DFT results

a stack of amorphous HfO2 between Ti3AlC(001) electrodes (interface 2) was studied in r2SCAN meta-GGA (remark: one small model of the interface), where its N(Al–Hf)/A across the electrode/oxide interface equals 4.3 per nm², its mean Al-Hf bond length across the electrode/oxide interface equals 3.04 Å, its N(Al–O)/A across the electrode/oxide interface equals 3.6 per nm², its mean Al-O bond length across the electrode/oxide interface equals 1.87 Å, its N(Ti–Hf)/A across the electrode/oxide interface equals 1.4 per nm² and its mean Ti-Hf bond length across the electrode/oxide interface equals 3.08 Å.